When MgB4 in Pnma is calculated with r2SCAN meta-GGA, the calculated bandgap energy is 0.4 eV.